| crystal | space group | functional | elastic shear modulus [GPa] | tensile modulus [GPa] | experiment |
|---|---|---|---|---|---|
| BiSbS3 | Pnma | r²SCAN+D4 | 15 | 39 | - |
| hexagonal Ni2Ge (dinickel germanide) | P63/mmc | DFT-r2SCAN | 51 | 142 | - |
| monoclinic rubidium neodymium tungsten oxide RbNdW2O8 | C2/c | DFT-r2SCAN | 46 | 118 | - |
| Sr2NiZn | R3m | r²SCAN+rVV10 | 11 | 28 | - |
| monoclinic sodium indium oxide Na3InO3 | P21/c | DFT-r2SCAN | 24 | 61 | - |
| triclinic calcium mercury cobalt oxide Ca3HgCo16O32 | P1 | r²SCAN+U | 52 | 133 | - |
| tetragonal Fe-Ni compound Fe3Ni2 | I4/mmm | DFT-r2SCAN | 52 | 142 | Fe0.60Ni0.40 (alloy, Fm-3m): shear modulus 72 GPa (paramagnetic-state modulus) |
| ZnV2O6 | P-1 | r²SCAN+U | 51 | 129 | - |
| La4Bi2S9 | Pnma | r²SCAN+rVV10 | 33 | 86 | - |
| cubic titanium lead boride Ti3PbB | Pm-3m | DFT-r2SCAN | 75 | 188 | - |
| Mg3HgTe4 | P-43m | r²SCAN+rVV10 | 13 | 35 | - |
| triclinic Ni15RhSi8O32 | P-1 | r²SCAN+U | 103 | 267 | - |
| tetragonal hafnium copper silicide HfCu6Si2 | P4/mmm | DFT-r2SCAN | 57 | 154 | - |
| ZnCo3Fe8O16 | P-4m2 | r²SCAN+U | 73 | 192 | - |
| orthorhombic Ca3Se2S | Immm | DFT-r2SCAN | 38 | 93 | - |
| rhombohedral yttrium carbide Y5C | R-3m | DFT-r2SCAN | 23 | 59 | - |